Calculated properties

Task: estimate the r2SCAN+rVV10 result for the reaction SiH3* → SiH2* + H* (further dissociation; following SiH4 → SiH3* + H*; the grafted Si is bonded to three Co of the surface) on bare Co(0001) (0.84 nm² cell) (remark: not checked against measurements).
Answer: energy of reaction -0.08 eV and reaction energy to the product at the most stable site found -0.19 eV

Task: estimate the rev-vdW-DF2 result for the reaction SiH4* → SiH3* + H* on Mo(110) precovered with 6.2 I per nm² (1.12 nm² cell) (remark: not checked against measurements; the layer rearranges into a higher form than its reference, and a lower one may exist; it may split as it lands; an adsorbed state may be short-lived).
Answer: ΔEr (each adsorbed species calculated separately) -1.05 eV